First-principles data

At the DFT-r2SCAN level, Sb_Cd in MgCdSi2P4 (I-4, tetragonal) (1/4 substitution) (remark: doubtful) shows a substitution energy of 2.78 eV.

According to DFT-r2SCAN, a neutral Co vacancy in Ti3Co2Ga3 (P31m) (24-atom cell) has a DOS within ~0.4 eV of E_F of 0.580 states/eV per atom.

At the HSE06+D3 level, Bi2Sb4STe8 (Cm, monoclinic) shows a calculated E_gap of 0.49 eV.

At the DFT-r2SCAN level, S_O (site 4 of 4) in Zn3Ta2O8 (C2/c, monoclinic) (1/16 substitution) shows a substitution energy of 2.87 eV.

According to DFT-PBEsol, the HfZrBi(100) surface (Pnma, orthorhombic) (11.2-Å-thick slab) has a DOS within ~0.2 eV of E_F of 0.901 states/eV per atom.

According to DFT-r2SCAN, the (110) surface of Ti3Ir (Fm-3m) (8.8 Å film) has a WF of 4.30 eV.

At the PET-OMat-S (machine-learned potential) level, Ta2Nb2Pt5 (Immm, orthorhombic) shows an atomic volume of 16.6 A^3/atom.

At the r²SCAN+SOC level, the (0001) surface of Ta3Mo4 (R-3m) (19.5 Å film) shows a calculated E_gap of 0.00 eV.

At the r²SCAN+D3(BJ) level, Sn_i⁰ in Cs2SnHgBr6 (Fm-3m, cubic) (supercell size: 40 atoms, reference: pure elements) (remark: doubtful) shows a formation enthalpy of 1.75 eV.

At the SCAN+rVV10 level, the (110) surface of NbW4 (C2/m) (4.2 Å film) (remark: doubtful: it includes the strain energy of another functional's geometry) shows a surface energy σ of 3.76 J/m2.

According to DFT (LDA), Vac_Ge⁰ (10-fold site) in LaNi6Ge4 (P-6m2, hexagonal) (supercell size: 33 atoms, reference: pure elements) (remark: doubtful: it includes the strain energy of another functional's geometry) has a formation enthalpy of 2.51 eV.

At the DFT-HSE06 level, the In2Ga2S3Se3(100) surface (C2, monoclinic) (19.0-Å-thick slab) shows a calculated E_gap of 1.06 eV.

At the HSE06+D3 level, a sheet of Hf3TiSe8 (R-3m) (2 layers) shows an ionization potential of 5.91 eV.

According to r²SCAN+SOC, Ge substituting for Pt (next to 3 Pt and 3 Te) in Pt2Te3 (C2/m) (1 in 12) (remark: doubtful: it includes the strain energy of another functional's geometry) has a substitution energy of 1.28 eV.

According to BEEF-vdW, C_i⁰ in Ru2Co3NiAl6 (Pmmm, orthorhombic) (supercell size: 24 atoms) has a DOS within ~0.4 eV of E_F of 0.431 states/eV per atom, a spin polarisation in the vicinity of the Fermi level of 5.86 %, a net spin magnetization integrated over the cell of 1.55 Bohr magnetons and a maximum local spin moment of 0.352 Bohr magnetons.

According to HSEsol, Mn4FeGe3 (P-31m, trigonal) has a DOS within ~0.4 eV of E_F of 0.292 states/eV per atom, a spin polarisation in the vicinity of the Fermi level of -21.02 % and a maximum local spin moment of 3.782 Bohr magnetons.

At the vdW-DF2 level, Ni_Pb in galena (lead(II) sulfide) (1/16 substitution) shows a substitution energy of 1.67 eV.

At the MACE-MPA-0 (machine-learned potential) level, LiYS2 (I41/amd, tetragonal) shows an atomic volume of 20.5 A^3/atom.

At the r²SCAN+SOC level, the (10-11) surface of Pt (P63/mmc) (8.6 Å film) (remark: doubtful: it includes the strain energy of another functional's geometry) shows a surface energy σ of 1.71 J/m2. Experiment gives Pt (Fm-3m) a mean surface energy of 2.28 J/m² (solid at melting point).

At the GFN1-xTB (tight binding) level, PbSiGe6 (I-4, tetragonal) shows a DOS within ~0.4 eV of E_F of 0.091 states/eV per atom, a polycrystalline shear modulus in the Voigt-Reuss-Hill approximation of 29.67 GPa, a modulus of elasticity (Hill average) of 77.36 GPa, a Γ-point frequency of the computational cell's topmost phonon branch of 282.1 cm⁻¹, a Poisson's ratio from the Hill-averaged bulk and shear moduli of 0.304 and a polycrystalline longitudinal sound velocity of 4.407 km s⁻¹.

According to DFT-r2SCAN, HfFeB4 (Cmmm, orthorhombic) has an a-axis lattice constant of 7.069 Å, a cell length b of 9.021 Å, a unit-cell edge length c of 3.219 Å, a mass per unit volume of 8.981 g/cc, an average nearest-neighbor distance of 1.893 Å and a minimum atomic pair distance r_min of 1.667 Å.

At the DFT-PBEsol level, the copper metavanadate(110) surface (P-1, triclinic) (9.6-Å-thick slab) shows an ionization potential of 7.82 eV.

At the SevenNet-0 (machine-learned potential) level, Vac_N⁰ in In4NP3 (Pmm2, orthorhombic) (supercell size: 32 atoms, reference: pure elements) shows a formation enthalpy of -0.22 eV.

At the DFT-HSE06 level, strontium stannate (Imma, orthorhombic) shows a calculated maximum gap around the Fermi energy of 3.532 eV and a calculated occupied-unoccupied gap of 3.532 eV. When SrSnO3 (Pnma) is measured, the optical gap is 3.88 eV (298 K, direct allowed transition, undoped, UV-visible absorption).

According to DFT-PBEsol, the BaZrP2(11-20) surface (R-3m, rhombohedral) (3.9-Å-thick slab) has a conduction band minimum below the vacuum level of 2.86 eV.

According to r²SCAN+rVV10, Sr2TeSe5 (Cmm2, orthorhombic) has an energy at which optical absorption first reaches 10 per micrometre of 2.009 eV, a reflectance at 589 nm of 36.55 %, a RI at 589 nm of 3.980, an optical constant k at λ = 589 nm of 0.536, a RI at 193 nm of 1.803 and an optical constant k at λ = 193 nm of 1.787.

At the PET-OMat-S (machine-learned potential) level, the YbNi4As2(001) surface (P42/mnm, tetragonal) (9.2-Å-thick slab) shows a surface energy σ of 1.51 J/m2.

According to DFT (LDA), NiPdAuZn3 (I4/mmm, tetragonal) has a calculated E_gap of 0.00 eV.

At the DFT-r2SCAN level, a neutral Ga vacancy (site 2 of 3) in HfFe6Ga6 (Immm) (26-atom cell) shows a DOS within ~0.4 eV of E_F of 0.527 states/eV per atom, a spin polarisation in the vicinity of the Fermi level of -7.44 %, a net spin magnetization integrated over the cell of 27.44 Bohr magnetons and a maximum local spin moment of 2.594 Bohr magnetons.

At the MS-B86bl level, Mo substituting for Nb (site 2 of 4) in VNb4O12 (P1) (1 in 8) (remark: doubtful: it includes the strain energy of another functional's geometry) shows a substitution energy of 3.09 eV.

According to DFT-PBEsol, Si substituting for As in Ga3Al3As2Sb4 (Pmm2) (1 in 8) (remark: doubtful) has a substitution energy of 1.14 eV.

At the MGGAC level, LaNiRuAl2 (P4/nmm) shows a DOS within ~0.4 eV of E_F of 0.653 states/eV per atom.